Calculated properties

Task: estimate the HSE result for Cu2ZnSiSe2S2 (Pc, No. 7).
Answer: computed band gap 2.52 eV

Task: estimate the HSE result for Mg4MnS5 (I-4).
Answer: computed band gap 4.05 eV

Q: What does r²SCAN give for GaSiP (R3m, No. 160)?
A: The computed band gap is 1.25 eV.

Q: What does HSE give for SrAgTeF (P4/nmm, No. 129)?
A: The computed band gap is 2.22 eV.